Computed values

DFT-PBEsol run on Ga3Ir2Dy (P6/mmm) finished: bulk modulus = 160 GPa